At the DFT (PBEsol) level, Ru9Hf2Sc in R-3m shows a mean atomic volume of 15.7 Å³/atom. According to mBEEF, Sc4SbS2 in Cmcm has a density of states N(E) averaged over approximately EF ± 0.4 eV of 0.532 states/eV per atom. At the r2SCAN+rVV10 level, triclinic rubrene (C42H28) (remark: doubtful) shows a hole eff. mass (directional harmonic avg.) of 2.356 m0. At the HISS level, Al2InLuO6 in P4/mmm (same cell size and shape as LuBiAl2O6) shows a computed band gap of 1.47 eV.